compound, symmetry, system, theory, result
ZnSiN2, I-42d, -, HSE06, m_e* 0.36 mₑ
AuNiO2, R-3m, -, LDA+U, magnetic moment 0.33 μB per atom
InAlBi2, Pmmn, -, BEEF-vdW, calculated energy gap 0.00 eV
BaAgAu2Zn, I-4m2, -, MACE-MPA-0 (machine-learned potential), shear modulus (VRH average) 12.70 GPa; Young's modulus (Voigt–Reuss–Hill average) 35.25 GPa; elastic modulus C11 67.07 GPa; elastic modulus C12 38.08 GPa; elastic modulus C13 49.33 GPa; elastic modulus C33 68.70 GPa
RhPdZnAl, P4mm, -, PET-OMat-S (machine-learned potential), B_0 158 GPa
LiCu2VS3Se, Cm, -, HSEsol, shear modulus (VRH average) 13.68 GPa; Young's modulus (Voigt–Reuss–Hill average) 35.04 GPa; highest Gamma-point phonon wavenumber of the calculated cell 494.8 cm-1; energy relative to the composition-weighted average of Cu3VS3Se and Li3VS3Se in their R3m forms -3.143 meV/atom; isotropic Poisson ratio (VRH) 0.281; longitudinal wave speed c_L in a polycrystal 3.609 km s⁻¹
Ag2Cu, I4/mmm, -, PBEsol, ab-plane electron-phonon resistivity at 300 K 2.339 uOhm cm; c-axis ρ_e-ph at 300 K 2.241 uOhm cm; total EPC strength λ 0.150; mean free path l_e of conduction electrons at 300 K 36.98 nm
In2Al2SbAs3, P-4m2, -0.75% uniaxial strain along [001], vdW-DF3-opt2, strain energy per atom 0.253 meV/atom; σ_uniaxial (tensile > 0) -0.362 GPa